DFT results

LDA on r2SCAN+rVV10 geometries predicts that a free-standing (10-10) film of 6 cation layers cut from wurtzite (P63mc) AlN (2×1 cell, with 2 H2O taken up on each face per 31 Å² cell) (remark: not checked against measurements) has a formation energy from bulk wurtzite (P63mc) and free H2O molecules at 0 K of -171.5 meV per cation.